Simulation summary

With DFT-r2SCAN, we obtain for HgBiP (P3m1) (remark: doubtful) a Fermi velocity averaged over the Fermi surface of 6.294 10⁵ m/s.